DFT results

A neutral Se-on-Hg antisite in HgSe [Pnma] (32-atom cell, Hg-rich) was studied in rVV10, where its ΔEf equals 0.94 eV. Neutral Ni on the Co site (next to 11 Co and 1 Ni) in Co8Ni [I4/mmm, tetragonal] (simulation box of 27 atoms) was studied in GGA-PBEsol, where its density of states N(E) averaged over approximately EF ± 0.4 eV equals 1.125 states/eV per atom, its spin polarisation of the electronic states near the Fermi level equals -62.41 %, its M_tot per cell equals 40.2 μ_B and its highest spin magnetic moment among all atomic sites equals 1.695 μ_B. Be2Hf (11-20) [P6/mmm, hexagonal] (15.1 Å thick film) was studied in HSE, where its calculated bandgap equals 0.00 eV. Within r²SCAN, In2MnTeO8 (100) [Cmmm, orthorhombic] (9.9 Å thick film) is found to have a work function of 7.09 eV. Within PET-OMAD-S (machine-learned potential), IrIn3 (100) [Pnma, orthorhombic] (7.5 Å thick film) is found to have a surface formation energy of 1.15 J m-2. LuVO3 (001) [Pnma, orthorhombic] (10.3 Å thick film) was studied in HSE, where its net magnetization equals 0.40 μB per atom. Within HISS, a neutral missing S atom in a sheet of Hf2TiS6 (simulation box of 36 atoms) (remark: doubtful) is found to have a calculated maximum bandgap in the neighbourhood of the Fermi energy of 1.954 eV. Within GGA-PBEsol, Sc2FeAl4Ge2 (100) [I4/mmm, tetragonal] (8.0 Å thick film) is found to have a density of states N(E) averaged over approximately EF ± 0.2 eV of 0.576 states/eV per atom, a spin polarisation of the electronic states near the Fermi level of 10.77 % and a highest spin magnetic moment among all atomic sites of 0.911 μ_B. In2AlN3 (10-10) [P-3m1, trigonal] (8.2 Å thick film) was studied in HISS, where its calculated bandgap equals 0.00 eV. I on the Cl site in Sr2CN2ClBr [Cm, monoclinic] (substitution level 1/6) was studied in r²SCAN, where its calculated maximum bandgap in the neighbourhood of the Fermi energy equals 4.564 eV and its calculated HOMO-LUMO energy gap ΔEHL equals 4.564 eV. Within MS1, a neutral missing Ge atom (site 4 of 5) in ordered Ge2.5Si2.5C [P1, triclinic] (simulation box of 24 atoms) is found to have a density of states N(E) averaged over approximately EF ± 0.4 eV of 0.186 states/eV per atom. A neutral C interstitial in Sc2SeS [R3m] (52-atom cell) was studied in AM05 (remark: doubtful: the average over energy may be far from the value at the Fermi level itself, and can even change the other way), where its density of states N(E) averaged over approximately EF ± 0.4 eV equals 0.339 states/eV per atom. Within PBEsol+D3(BJ), Cs2CdGeS2O2 [C2] (remark: doubtful: it includes the strain energy of another functional's geometry) is found to have a mixing enthalpy with respect to I-4 Cs2CdGeO4 and I-4 Cs2CdGeS4 of 61.60 meV/atom. Pd on the Ir site in Nb2Ir2GaBi [Fdd2, orthorhombic] (substitution level 1/8) was studied in LDA (remark: doubtful: it includes the strain energy of another functional's geometry), where its substitutional energy equals 0.94 eV. Ra2SH2 [I4/mmm] was studied in vdW-DF2, where its Voigt–Reuss–Hill shear modulus equals 11.54 GPa, its Hill-averaged Young's modulus equals 30.97 GPa, its second-order elastic constant C11 equals 70.59 GPa, its second-order elastic constant C12 equals 9.44 GPa, its second-order elastic constant C13 equals 16.62 GPa and its second-order elastic constant C33 equals 67.21 GPa. Within PBEsol+DMFT, Co5Ni [Pm, monoclinic] is found to have a calculated bandgap of 0.00 eV.